First-principles data

Q: What does hybrid DFT (HSE06) give for Nd(Hg) in tetragonal AlHg2AgS4 (I-42m, no. 121) (remark: 4f levels left out)?
A: The charge-state transition level (+/0) referenced to the VBM is 1.57 eV and the charge-state transition level (+/0) under the CBM is 0.00 eV.